DFT results

Compound & Symmetry & Method & Remark & net magnetic moment μ [μ_B/atom] \\
\hline
tetragonal ordered MnCo₂Ge₀.₅Si₀.₅ & P4/mmm, tetragonal & PBE & - & 1.25 \\
tetragonal Cs₄SnCl₆ & P4/nmm, tetragonal & r2SCAN+rVV10 & - & 0.00 \\
RbKGe2Cl6 & Pc & r2SCAN+rVV10 & - & 0.00 \\
tetragonal Cr₃PtN & P-4m2, tetragonal & r2SCAN+rVV10 & the magnetic order is undecided & 0.00 \\